MS0 run on yttrium palladium sulfide YPd3S4 in No. 223 finished: density of states within about 0.4 eV of the Fermi level = 0.276 states/eV per atom